Within PET-OMAD-S (machine-learned potential), Ga substituting for Pt (next to 4 Al and 8 Pt) in AlPt6Sc in P4/mmm, No. 123 (1/24 substitution) is found to have a substitutional energy of -0.76 eV.